DFT results

When cubic CoCl2 in Fd-3m is calculated with r2SCAN+rVV10, the site magnetic moment (max.) is 2.60 μB and the saturation magnetization is 0.00 T. Measurements on CoCl2 (rhombohedral, R-3m) find an ordered moment of 3.1 μB (for Co, neutron diffraction).

We ran DFT-PBEsol on monoclinic NbFe4Al5 in C2/m (remark: the magnetic order is undecided) and found that its site magnetic moment (max.) is 0.08 μB, its saturation magnetization is 0.00 T, its magnitude of the spin polarization at the Fermi level is 28 % and its energy advantage of parallel spin alignment over the best alternative arrangement is 0.0 meV per magnetic atom.